At the HSE level, a chlorine dopant on an oxygen site complexed with a fluorine dopant on an oxygen site in α-Al₂O₃ in R-3c, #167 (charge +1, spin 1/2, about C1 symmetry, nucleus: O with 4 Al at 1.83 to 2.04 Å, 2.04 Å from the atom with the most spin) (remark: this charge is never the stable one) shows an integrated p spin density inside the atomic PAW sphere of 0.048 electrons.

At the HSE level, a silicon dopant on a hafnium site complexed with an oxygen interstitial in ferroelectric orthorhombic HfO₂ (charge +1, spin 1/2, about C1 symmetry, nucleus: O with 4 Hf at 2.10 to 2.27 Å, 3.47 Å from the atom with the most spin) (remark: the electron may be partly the host's own) shows an integrated p spin density inside the atomic PAW sphere of 0.024 electrons.

According to HSE, N on O's site next to N on O's site in HfSiO4 in I41/amd (charge -1, spin 1/2, about C1 symmetry, nucleus: N with 1 Si at 1.65 Å and 2 Hf at 2.03 to 2.19 Å, part of the defect, 2.74 Å from the atom with the most spin) (remark: this charge is never the stable one) has an integrated p spin density inside the atomic PAW sphere of 0.104 electrons.

According to HSE, a carbon dopant on an oxygen site complexed with a carbon dopant on an oxygen site in m-ZrO₂ (charge +1, spin 1/2, on the O site with 3 Zr at a mean 2.09 Å and the O site with 3 Zr at a mean 2.09 Å, about C1 symmetry, nucleus: O with 4 Zr at 2.12 to 2.31 Å, 3.69 Å from the atom with the most spin) has an integrated p spin density inside the atomic PAW sphere of 0.007 electrons.

At the HSE level, a boron dopant on an aluminum site complexed with a magnesium dopant on an aluminum site in wurtzite AlN (charge 0, spin 1/2, about Cs symmetry, nucleus: N with 3 Al at 1.89 to 1.90 Å, with the most spin) shows an integrated p spin density inside the atomic PAW sphere of 0.516 electrons.